DFT results

When N in place of Si at the interface of SiO2 on Si(001), graded model (1.69×10¹⁴ per cm²) is calculated with r²SCAN (remark: another sort of site lies lower; a nearly equal site gives another shift; an idealized interface; this method failed its lab check), the interface segregation energy E<sub>seg</sub> with respect to bulk Si is -1.17 eV and the dopant-induced potential step at the SiO<sub>2</sub>/Si interface (positive when SiO<sub>2</sub> bands rise relative to Si) is -0.14 eV.